First-principles data

| crystal | space group | method | remark | result |
|---|---|---|---|---|
| orthorhombic Ti2HfSiO8 | Imm2, No. 44 | r2SCAN | - | harmonic mean of the directional hole effective masses 1.814 mₑ |
| orthorhombic YSO | Cmce, No. 64 | SG4 | - | harmonic mean of the directional hole effective masses 0.584 mₑ |
| rhombohedral RbSe3Br | R3m, No. 160 | r2SCAN | doubtful | harmonic mean of the directional hole effective masses 2.509 mₑ |
| Cs3NbO4 | Imm2 | WC | doubtful | harmonic mean of the directional hole effective masses 4.726 mₑ |
| tetragonal Sr2LiNTe | P4/mmm, No. 123 | r2SCAN | doubtful | harmonic mean of the directional hole effective masses 0.879 mₑ |
| Ag2HgSiS4 | I-42m | r2SCAN | - | harmonic mean of the directional hole effective masses 0.936 mₑ |
| triclinic BiBa4Sb3O10 | P1, No. 1 | r2SCAN | - | harmonic mean of the directional hole effective masses 1.771 mₑ; highest zone-center phonon frequency of the computed cell 657.2 cm⁻¹; energy relative to the composition-weighted average of Ba2Bi2O5 and Ba2Sb2O5 in their P21/c forms -7.798 meV atom⁻¹ |
| rhombohedral Pb4MgSe5 | R3m, No. 160 | PBEsol | - | harmonic mean of the directional hole effective masses 0.626 mₑ |
| orthorhombic AuRb3I2 | Immm, No. 71 | HLE17 | - | harmonic mean of the directional hole effective masses 3.617 mₑ |
| Ca3SeSiC2 | Cmmm | PBEsol | doubtful | harmonic mean of the directional hole effective masses 0.652 mₑ |
| NaSbO2 | C2/c | r2SCAN | - | harmonic mean of the directional hole effective masses 0.969 mₑ; highest zone-center phonon frequency of the computed cell 605.5 cm⁻¹ |
| triclinic Zn4SeS3Br4 | P1, No. 1 | PBEsol | - | harmonic mean of the directional hole effective masses 0.903 mₑ; Voigt–Reuss–Hill shear modulus 12.67 GPa; aggregate Young's modulus Y (VRH) 30.94 GPa; VRH Poisson's ratio 0.221; polycrystalline longitudinal sound velocity 2.853 km/s |
| orthorhombic ordered Cd0.75Hg0.25S0.75Se0.25 | Amm2, No. 38 | r2SCAN+SOC | - | harmonic mean of the directional hole effective masses 0.259 mₑ |
| cubic Pb6SiO8 | F-43m, No. 216 | WC | - | harmonic mean of the directional hole effective masses 2.013 mₑ |
| orthorhombic ordered Ga0.5Al0.5As0.75Sb0.25 | Fmm2, No. 42 | PBEsol | - | harmonic mean of the directional hole effective masses 0.140 mₑ; Voigt–Reuss–Hill shear modulus 37.70 GPa; aggregate Young's modulus Y (VRH) 94.88 GPa; VRH Poisson's ratio 0.258; empirically estimated Vickers hardness 5.693 GPa; polycrystalline longitudinal sound velocity 4.995 km/s |
| tetragonal ordered Mg0.5Hg0.5SiAs2 | I-4, No. 82 | r2SCAN+D3(BJ) | - | harmonic mean of the directional hole effective masses 0.246 mₑ |
| rhombohedral MgSrSe2 | R3m, No. 160 | MS2 | - | harmonic mean of the directional hole effective masses 0.419 mₑ |
| orthorhombic Li2GeSe3 | Imm2, No. 44 | LDA | - | harmonic mean of the directional hole effective masses 0.870 mₑ |
| monoclinic ordered Cs2SiAs1.5P0.5 | Cm, No. 8 | HSE06 | - | harmonic mean of the directional hole effective masses 0.766 mₑ; Voigt–Reuss–Hill shear modulus 8.65 GPa; aggregate Young's modulus Y (VRH) 21.99 GPa; highest zone-center phonon frequency of the computed cell 457.6 cm⁻¹; energy relative to the composition-weighted average of Cs2SiP2 and Cs2SiAs2 in their Ibam forms 1.132 meV atom⁻¹; VRH Poisson's ratio 0.272 |
| BaCaPF | P4/nmm | BEEF-vdW | doubtful | harmonic mean of the directional hole effective masses 1.714 mₑ |
| Ba2SeH2 | I4/mmm | AM05 | - | harmonic mean of the directional hole effective masses 1.634 mₑ; Voigt–Reuss–Hill shear modulus 16.72 GPa; aggregate Young's modulus Y (VRH) 43.29 GPa; c11 76.80 GPa; c12 12.05 GPa |
| orthorhombic MgCaS2 | Cmcm, No. 63 | r2SCAN | doubtful | harmonic mean of the directional hole effective masses 0.559 mₑ |
| tetragonal InCuZnMgS4 | I-4, No. 82 | r2SCAN-L | doubtful | harmonic mean of the directional hole effective masses 0.644 mₑ |
| Ga4CO4 | Cmc21 | vdW-DF2 | doubtful | harmonic mean of the directional hole effective masses 0.706 mₑ |
| monoclinic ordered In0.5Ga0.5S0.5Se0.5 | Cm, No. 8 | r2SCAN+D3(BJ) | - | harmonic mean of the directional hole effective masses 0.265 mₑ |
| tetragonal CdBeSe2 | I-42d, No. 122 | LDA | - | harmonic mean of the directional hole effective masses 0.350 mₑ |
| monoclinic Al2Si2SO5 | Cm, No. 8 | r2SCAN | doubtful | harmonic mean of the directional hole effective masses 2.116 mₑ |
| monoclinic Ba2GeTe4 | P21/m, No. 11 | PBEsol | - | harmonic mean of the directional hole effective masses 0.212 mₑ; highest zone-center phonon frequency of the computed cell 230.0 cm⁻¹ |
| LiMg2AlSe4 | I-4 | HSE06 | doubtful | harmonic mean of the directional hole effective masses 0.633 mₑ |
| tetragonal Al2NP | P-4m2, No. 115 | r2SCAN | - | harmonic mean of the directional hole effective masses 0.486 mₑ |
| monoclinic CdZnK2STe2 | Cm, No. 8 | r2SCAN | - | harmonic mean of the directional hole effective masses 0.523 mₑ; highest zone-center phonon frequency of the computed cell 341.9 cm⁻¹; energy relative to the composition-weighted average of K2Cd2STe2 and K2Zn2STe2 in their C2/m forms 7.092 meV atom⁻¹ |
| In2Al2P3Sb | Amm2 | r2SCAN | - | harmonic mean of the directional hole effective masses 0.225 mₑ |